Simulation summary

RuCl(CO)2(ads) on Ru(0001)
functional: rev-vdW-DF2
minimum Ru-Ru bond length between adsorbate and surface: 2.46 Å
nearest-neighbour C_ads–Ru_surf distance: 1.99 Å
nearest-neighbour Cl_ads–Ru_surf distance: 2.48 Å
longest Ru–C bond in the adsorbed species: 2.03 Å
longest C–O bond in the adsorbed species: 1.19 Å
intra-adsorbate Ru–Cl bond length: 2.45 Å